orthorhombic Ti5AgZn6 intermetallic (space group Immm) by r2SCAN -> magnetic moment 0.00 μB per atom
cubic bismuth palladium fluoride (BiPdF6) (space group Fm-3m) by r2SCAN -> electric field gradient Vzz at F 19.8 ×10²¹ V/m², EFG asymmetry (F) 0.00
orthorhombic Li2Fe2SiO6 (space group C222) by r2SCAN+U -> electron effective mass for density of states calculations 15 m_0, CB effective density of states at room temperature 1.5e+21 cm⁻³, energy separation to the next conduction band of the same spin 0.00 eV, hole mass 3.4 m_0, density of states effective mass of holes 3.3 m_0, effective DOS Nv (T = 300 K) 1.5e+20 cm⁻³
orthorhombic MgZrPt intermetallic (space group Pnma) by r2SCAN -> Zr 4d electron count per atom (filled states) 3.3, barycentre of the filled part of the Zr 4d band referenced to the Fermi energy -2.46 eV, Pt 5d electron count per atom (filled states) 9.0, barycentre of the filled part of the Pt 5d band referenced to the Fermi energy -3.93 eV